Simulation summary

HSE06 on r²SCAN geometries predicts that a Ga atom (bonded to 5 O; 2.42 Å from the defect) at an O vacancy (charge +2; the missing O was bonded to 1 In and 2 Ga; nearest metals Ga at 2.1 Å, Ga at 2.4 Å, Ga at 2.8 Å, In at 3.2 Å and Ga at 3.4 Å) in amorphous In-Ga oxide (In:Ga = 1:2) (remark: such values missed their lab check; a learned potential made the glass; includes a lasting rearrangement of the glass) has a quadrupole coupling C_Q of ⁷¹Ga of -19.3 MHz.

DFT-r2SCAN gives ScN (scandium nitride) [#225] (in tension along [111], other stresses relaxed) (remark: past the first instability in r2SCAN) a transverse strain (along [1-10], at 40% tensile strain) of -0.1 %, a transverse strain (along [1-10], at 42.5% tensile strain) of 0.1 % and a transverse strain (along [1-10], at 45% tensile strain) of -0.1 %.

DD-r²SCAN gives the complex formed by carbon replacing oxygen and the hydrogen interstitial in HfZrO4 (HZO) [#7] (on the O site with 2 Hf + 2 Zr neighbours at a mean 2.19 Å, net spin 1 μB at charge 0 and 0 μB at charge -1, in a metastable form at charge 0) (remark: one charge is never the lowest (negative U); such barriers missed their lab check, and real ones can be far lower) a classical capture barrier from the configuration-coordinate curves (electron capture at charge 0) of 1.27 eV and a Marcus capture barrier (electron capture at charge 0) of 1.26 eV.

PBE0-D3(BJ) on r²SCAN+rVV10 geometries predicts that the reaction Ga-O + HF → Ga-F + H-O of one molecule with one Ga-O bond in non-crystalline Ga2O3 (at one 1.79 Å bond picked for a low transition state, with the attacked Ga bonded to 4 O, and the leaving O to 2 Ga at an angle of 103° to the bond) (remark: not checked against measurements; a learned potential made the glass; the search is unsure in glasses with a metal) has an energy of the molecule beside the bond before it reacts (relative to the free gas and the empty glass) of -0.70 eV.

r²SCAN+rVV10 predicts that cation-codoped polar orthorhombic ZrO2 containing La (12.5% of cation sites) and W (6.25% of cation sites) (stress-free, one quasi-random Zr26La4W2O64 cell, uniform polarization reversal through the tetragonal structure) (remark: the tetragonal structure is distorted) has a volume per cation site (at the transition state) of 35.76 Å³ and a theoretical band gap (at the transition state) of 2.93 eV.

r²SCAN+rVV10 gives the band of the bend of CH bonded to two C and two Co (the lower in wavenumber of 2 such; one mode per cell) at the reacting site after the step aniline → NHPh* + H* (aniline dissociates at a bond to H) on adsorbate-free Co(0001) (0.8 nm² cell) (remark: not checked against measurements; the product may have lower forms) an infrared intensity (per cell, field normal to the surface) of 0.6 km/mol.

DFT-r2SCAN gives S on N's site next to a vacancy of N in wurtzite AlN [P63mc] (in its lowest form at each charge) (remark: not checked against measurements) a relaxation volume (charge -1, Fermi level at the valence band top) of 14.3 Å³, a relaxation volume (charge -1, Fermi level at the conduction band bottom) of 7.6 Å³, a slope of the formation energy with tensile biaxial strain in the (001) plane (charge -1, Fermi level at the valence band top) of -335 meV/%, a slope of the formation energy with tensile strain under uniaxial stress along [100] (charge -1, Fermi level at the valence band top, minimum over orientations) of -174 meV/% and a slope of the formation energy with tensile strain under uniaxial stress along [100] (charge -1, Fermi level at the valence band top, maximum over orientations) of -70 meV/%.

PBEsol on r²SCAN geometries predicts that zinc diffusion by exchange with a vacancy in Mo3Al intermetallic [#223] (on Mo's site, paired with a vacancy of Mo) (remark: the same calculation in r2SCAN missed its lab check; an upper bound) has an activation energy of diffusion at a fixed vacancy concentration of 2.54 eV.

DFT-HSE06 gives the complex formed by magnesium replacing silicon and phosphorus replacing silicon in 4H-silicon carbide (4H polytype, charge +1, spin 1, on the quasi-cubic site of Si and the quasi-cubic site of Si, about C1 symmetry, nucleus: C with 3 Si at 1.85 to 1.87 Å and 1 Mg at 2.14 Å, 3.5 Å from the atom with the most spin) a principal ¹³C hyperfine value (smallest in size) of -3.06 MHz, a principal ¹³C hyperfine value (middle in size) of -4.03 MHz, a principal ¹³C hyperfine value (largest in size) of 65.9 MHz and a core-polarization part of the isotropic ¹³C hyperfine coupling of -27.0 MHz.

DFT-r2SCAN predicts that iridium interstitial in amorphous AlN (charge +1, mean over cells) (remark: a learned potential made the glass) has a Bader charge of Ir (at the start of migration) of -0.39 e, a net spin moment (at the start of migration) of 0.7 μB, a distance from Ir to its nearest atom (at the start of migration) of 2.00 Å and a strain energy of the glass (at the start of migration) of 2.79 eV.

HSE06 on r²SCAN+rVV10 geometries predicts that Ca and Ge co-doped wurtzite GaN (25% and 25% of cation sites, respectively) (stress-free, one quasi-random Ga24Ca12Ge12N48 cell, uniform polarization reversal through the layered hexagonal structure) (remark: not checked against measurements) has a switching barrier of 353.3 meV per formula unit.

DFT-HSE06 predicts that interstitial O in MgZn3Se4 [P-43m] (an ordered alloy) has a distance from the O atom to its nearest neighbour, Se (charge +1) of 1.75 Å, a distance from the O atom to its nearest neighbour, Se (charge 0) of 1.82 Å and a distance from the O atom to its nearest neighbour, Mg (charge -2) of 1.95 Å.